Task: estimate the r2SCAN result for Zr8NiCu3 in P4/mmm.
Answer: states at the Fermi level per eV per atom of its element (Zr 4d) 0.51, states at the Fermi level per eV per atom of its element (Ni 3d) 0.59 and states at the Fermi level per eV per atom of its element (Cu 3d) 0.078

Task: estimate the r2SCAN result for Mn₂Ca₂C₂N in C2/m, No. 12.
Answer: states at the Fermi level per eV per atom of its element (Ca 3d) 0.090, states at the Fermi level per eV per atom of its element (Mn 3d) 0.24, states at the Fermi level per eV per atom of its element (C 2p) 0.10 and states at the Fermi level per eV per atom of its element (N 2p) 0.028

Task: estimate the r2SCAN result for Ba5AgIn4 in P4/mmm.
Answer: states at the Fermi level per eV per atom of its element (Ba 5d) 0.57, states at the Fermi level per eV per atom of its element (Ag 4d) 0.018, states at the Fermi level per eV per atom of its element (In 5s) 0.041 and states at the Fermi level per eV per atom of its element (In 5p) 0.71

Q: What does r2SCAN give for Y2Ir3PtSi4 in P-4m2?
A: The states at the Fermi level per eV per atom of its element (Y 4d) is 0.50, the states at the Fermi level per eV per atom of its element (Ir 5d) is 0.30, the states at the Fermi level per eV per atom of its element (Pt 5d) is 0.16 and the states at the Fermi level per eV per atom of its element (Si 3p) is 0.23.

Task: estimate the r2SCAN result for CaAuSi2 in P21/m.
Answer: states at the Fermi level per eV per atom of its element (Ca 3d) 0.25, states at the Fermi level per eV per atom of its element (Au 5d) 0.065 and states at the Fermi level per eV per atom of its element (Si 3p) 0.21

Q: What does r2SCAN give for AuCu₄Mn in Pmmm, No. 47?
A: The states at the Fermi level per eV per atom of its element (Mn 3d) is 0.40, the states at the Fermi level per eV per atom of its element (Cu 3d) is 0.088 and the states at the Fermi level per eV per atom of its element (Au 5d) is 0.097.

Q: What does r2SCAN give for TiPt2Zn3 in C2/m?
A: The states at the Fermi level per eV per atom of its element (Ti 3d) is 0.83, the states at the Fermi level per eV per atom of its element (Pt 5d) is 0.14 and the states at the Fermi level per eV per atom of its element (Zn 3d) is 0.006.

Q: What does r2SCAN give for GaAu₄Cu₅ in P-1, No. 2?
A: The states at the Fermi level per eV per atom of its element (Cu 3d) is 0.10, the states at the Fermi level per eV per atom of its element (Au 5d) is 0.096, the states at the Fermi level per eV per atom of its element (Ga 4s) is 0.10 and the states at the Fermi level per eV per atom of its element (Ga 4p) is 0.49.

Task: estimate the r²SCAN+rVV10 result for Co2MnTe3 in P21/m.
Answer: states at the Fermi level per eV per atom of its element (Co 3d) 0.57, states at the Fermi level per eV per atom of its element (Mn 3d) 0.19, states at the Fermi level per eV per atom of its element (Te 5s) 0.007 and states at the Fermi level per eV per atom of its element (Te 5p) 0.29

Task: estimate the r2SCAN result for Zn₂PdBa in R3m, No. 160.
Answer: states at the Fermi level per eV per atom of its element (Ba 5d) 0.84, states at the Fermi level per eV per atom of its element (Pd 4d) 0.17 and states at the Fermi level per eV per atom of its element (Zn 3d) 0.008

Task: estimate the r2SCAN result for V₇Ti₅ in P-3m1, No. 164.
Answer: states at the Fermi level per eV per atom of its element (Ti 3d) 1.51 and states at the Fermi level per eV per atom of its element (V 3d) 0.90

Q: What does r2SCAN give for Ca4Ni2CuC5 in C2/m?
A: The states at the Fermi level per eV per atom of its element (Ca 3d) is 0.19, the states at the Fermi level per eV per atom of its element (Ni 3d) is 0.13, the states at the Fermi level per eV per atom of its element (Cu 3d) is 0.078 and the states at the Fermi level per eV per atom of its element (C 2p) is 0.11.

Q: What does r2SCAN give for GaZn₂ in Pnma, No. 62?
A: The states at the Fermi level per eV per atom of its element (Zn 3d) is 0.008, the states at the Fermi level per eV per atom of its element (Ga 4s) is 0.064 and the states at the Fermi level per eV per atom of its element (Ga 4p) is 0.35.

Q: What does r2SCAN give for PdBa₂Ge₃ in Fmmm, No. 69?
A: The states at the Fermi level per eV per atom of its element (Ba 5d) is 0.49, the states at the Fermi level per eV per atom of its element (Pd 4d) is 0.35, the states at the Fermi level per eV per atom of its element (Ge 4s) is 0.016 and the states at the Fermi level per eV per atom of its element (Ge 4p) is 0.55.

Q: What does r2SCAN give for Nb₃ZrMg₂N₆ in C2/m, No. 12?
A: The states at the Fermi level per eV per atom of its element (Zr 4d) is 0.24, the states at the Fermi level per eV per atom of its element (Nb 4d) is 0.80 and the states at the Fermi level per eV per atom of its element (N 2p) is 0.13.

Q: What does r2SCAN give for InRhBa₃ in C2/m, No. 12?
A: The states at the Fermi level per eV per atom of its element (Ba 5d) is 0.43, the states at the Fermi level per eV per atom of its element (Rh 4d) is 0.11, the states at the Fermi level per eV per atom of its element (In 5s) is 0.009 and the states at the Fermi level per eV per atom of its element (In 5p) is 0.62.